Calculated properties

CHCHCCHCHC(ads) → CHCHCCH(ads) + CHC(ads) on Rh(100) by harmonic transition-state theory on optB88-vdW//rev-vdW-DF2 (remark: the same calculation in rev-vdW-DF2 missed its lab check on barriers) → log₁₀ of the forward rate constant kf (s⁻¹) at 200 °C 2.1, log₁₀ of the forward rate constant kf (s⁻¹) at 300 °C 4.0, log₁₀ of the forward rate constant kf (s⁻¹) at 400 °C 5.4, log10 of the reverse rate constant in s⁻¹ at 300 °C, per site at unit coverages 1.7
thermal ALD of Mo on Mo(110) from MoI4, then CH3CH2OH, doses: 10 Pa for 2 s then 100 Pa for 10 s, with 5 s purges by a mean-field microkinetic model on RPBE//rev-vdW-DF2 (worse than guessing on published processes) (remark: this model missed its lab check; unlimited, CVD-like growth from an endless supply of gas, with solid C favoured; not yet steady) → net number of Mo atoms deposited per unit area per cycle at 400 °C 810 atoms/nm²
Mg/Hf co-substituted wurtzite AlN with cation-site fractions of 16.7% Mg and 16.7% Hf, (0001) film biaxially strained by +2%, one Al32Mg8Hf8N48 SQS, P reversal in 48 f.u., lowest path found, path unconstrained by HSE06 on r2SCAN+rVV10 geometries (remark: not checked against measurements) → ferroelectric switching energy barrier 51.8 meV per formula unit
gas-phase oxidative addition of CH3OH to Ru(CH2CHCHCH2)(CO)2 to form RuH(CH2CHCHCH2)(CH3O)(CO)2 by ωB97X-D3(BJ) (remark: a species has a lower, rearranged form) → Hirshfeld (stockholder) charge of ruthenium in the product 0.33 e
uncovered, distorted (100) face of TaN in its cubic phase, surface Ta atom (bonded to 5 N, and to Cl of the adsorbate; 0.7 Å below the adsorbate-free surface's top heavy atom; one of 2 alike) beside intact adsorbed WCl5, at a coverage of 0.65/nm² by RPBE ΔSCF on r2SCAN+rVV10 geometries (remark: its lab check passed, but had no case like this; the thin slab distorts; the surface is metastable, as it has a lower form; the slab is probably too thin, so it may be 0.4 eV off; its calibration, in a metal, may not carry over) → Ta 4f7/2 binding energy (referenced to the Fermi level, calibrated to one measured line) 23.89 eV
amorphous mixed oxide of indium, gallium and zinc in the atomic proportions 5:1:3, H atom (of a hydroxyl; nearest O at 0.995 and 1.73 Å; its O has Zn at 2.05 Å (which has 5 O), In at 2.15 Å (5 O), In at 2.21 Å (5 O)) at interstitial H (charge -1; as a hydroxyl; nearest metals In at 2.5 Å, In at 2.5 Å, Zn at 2.5 Å, In at 2.6 Å and In at 2.7 Å) by r2SCAN meta-GGA (remark: such values missed their lab check, which had only other elements; a learned potential made the glass; it may ionize in a larger cell; metals trap two of the electrons, and in HSE06 such forms are almost never as stable as charge +1; includes a lasting rearrangement of the glass) → ²H quadrupole coupling constant C_Q 0.199 MHz, electric field gradient asymmetry parameter 0.04
amorphous InGaZnO4 surface with 6.9 OH groups per nm², band of the bend of OH bonded to Ga and In (the 3rd highest in wavenumber of 3 such; 2 modes per cell) at the reacting site before the step O-H* + AlMe3 → O-AlMe2* + CH4, lateral cell size 1.2 nm² by DFT (PBEsol) (remark: such values missed their lab check in r2SCAN+rVV10; one small patch, and a learned potential made the glass) → ω_harm (intensity-weighted mean) 809 cm^-1
SiH4* → SiH3* + H* on Co/Si-terminated CoSi(100) with 1.9 Cp/nm² preadsorbed, simulation cell of 1.56 nm² in the surface plane by r2SCAN+rVV10//rev-vdW-DF2 (remark: the same calculation in rev-vdW-DF2 missed its lab check on clean surfaces' barriers; the slab's lower magnetic state isn't used; the clean surface's value is doubtful; the clean surface's cell may differ in width) → TS energy shift, covered minus clean surface, gas-referenced 0.00 eV
amorphous HfO2 with 6.7 OH per nm², O atom (in C9H21O3Ti; bonded to C and Ti, and to Hf of the surface) of the adsorbed product of the step O-H* + Ti(OiPr)4 → O-Ti(OiPr)3* + iPrOH, coverage 0.84 per nm² by r2SCAN ΔSCF on r2SCAN+rVV10 geometries (remark: its lab check passed, but had no case like this; one small patch, and a learned potential made the glass; the product may have lower forms) → BE(O 1s) relative to E_vac of the surface prior to adsorption (single-line experimental calibration) 535.52 eV, O 1s binding energy shift relative to the substrate peak 1.18 eV, O 1s core-level shift excluding final-state screening, relative to the same line of the substrate 0.67 eV, screening component of the substrate-referenced oxygen 1s binding-energy shift 0.51 eV
the aqueous cleavage of the Ge-O bond of Ge(OH)3-OSiH3 (a cluster model of SiGe's oxide) by acid hydrolysis with H3O⁺, 6 further explicit waters, etchant at 1 mol/L, an alternative to the lowest path found, associative path by ωB97M-V/SMD//B3LYP-D4 (remark: this method missed its lab check; probably too high, as the hydronium must stay beside the bond) → free energy of activation ΔG_act (25 °C, max. rise from reactants or any prior minimum) 48.3 kJ mol⁻¹
α-cristobalite SiO2(101) with 4.9 single silanols per nm², reaction O-VO(OiPr)2* + H2O → O-V(OH)2(OiPr)2* (addition across a double bond; following O-H* + VO(OiPr)3 → O-VO(OiPr)2* + iPrOH; the grafted V is bonded to one O of the surface), 1.63 nm² cell by transition-state theory on RPBE//r2SCAN+rVV10 (remark: not checked against measurements; a higher saddle may lie on the way) → log10 k_ads→TS (k in s⁻¹) at 300 °C 0.6, log10 k_ads→TS (k in s⁻¹) at 400 °C 2.2
beta-gallium(III) oxide, vacancy–Be complex (Va(O)–Be(Ga)), charge 0, spin 1/2, on the Ga site with 4 O at a mean 1.84 Å and the O site with 3 Ga at a mean 1.91 Å, about Cs symmetry, nucleus: Ga with 6 O at 1.93 to 2.12 Å, 3.08 Å from the atom with the most spin, mean of 2 alike by DD-PBE0 on HSE06 geometries (remark: this charge is never the stable one) → e²qQ/h for ⁶⁹Ga 11.7 MHz, N↑ − N↓ in the atom's Voronoi cell 0.003 electrons